{"formula": "Ca2HfGeO6", "sg": "P21/c", "case": "temperature: 300, carriers: electrons, doping: 19", "xc": "r2SCAN's bands with HSE06's correction to the gap (without spin-orbit coupling)", "calculated band gap of the band structure used [eV]": 6.28}